Simulation summary

PBE+D3(BJ) run on TiSnS4 [C2/m] finished: mean interlayer distance = 5.561 Å